Simulation summary

Sc₆Pt₅ (space group #139) by r²SCAN+rVV10 => K_0 132 GPa
Sc2PTe (space group R-3m) by r2SCAN meta-GGA => K_0 84 GPa
In₂AlAs₃ (space group #119), (116) surface plane by the study of adsorption in HSE06 (starting from r²SCAN+rVV10's structures) => oxygen adsorption energy calculated with the HSE06 hybrid functional 0.38 eV, sulfur adsorption energy calculated with the HSE06 hybrid functional -0.04 eV, E_ads(O) − E_ads(S) (HSE06) 0.42 eV
La₂W₂O₉ (space group #2) by r²SCAN, of the electrons alone, at long wavelengths => index of refraction (n) 2.131, Δn 0.173
Ti2PTe2 (space group R-3m) by r²SCAN+D4 => net magnetization 0.0 μB/atom
scandium monogermanide (space group #63), (101) surface plane by DFT (PBEsol) => surface energy 1.2 J/m^2
VCr₂Si (space group #131) by r2SCAN meta-GGA => formation enthalpy -0.3 eV atom⁻¹
scandia (space group #167) by DD-RSH-CAM => calculated DD-RSH-CAM minimum direct gap minus fundamental gap 0.17 eV
nickel(II) oxide (space group #131), treated as non-magnetic by r2SCAN meta-GGA => ρ 6.43 g/cm³, cohesive energy (E_coh) 4.82 eV atom⁻¹, DOS at the Fermi level 0.302 per eV per atom [observed: NiO (Fm-3m): cohesive energy 915 kJ/mol (heats of formation); NiO (cubic, Fm-3m): density 6.67 g/cm³ (298 K)]
KPtIn3 (space group I4mm), (001) surface by r2SCAN meta-GGA (remark: on the second side of (001), next to In) => dissociative adsorption barrier of gas-phase H₂ (r2SCAN) 0.59 eV, r2SCAN TS energy for H₂ dissociation relative to the gas-phase molecule and clean surface 0.59 eV, DFT-r2SCAN energy of side-by-side H₂ dissociation products 0.30 eV
Ga₃SiCN₃ (space group #31), (120) surface plane by r²SCAN+rVV10 => surface energy 2.2 J/m^2
ordered MgSe₀.₅S₀.₅ (space group #115), start: r²SCAN by GW (G0W0 from r²SCAN) => calculated E_gap 4.9 eV